gas-phase dissociative ionization e⁻ + Ti(OMe)3(OSiMe3) → Ti(OMe)3⁺ + OSiMe3 + 2 e⁻ by r2SCAN-D4//ωB97X-D3(BJ) (remark: not checked against measurements) → thermochemical threshold Eth(0 K) 11.28 eV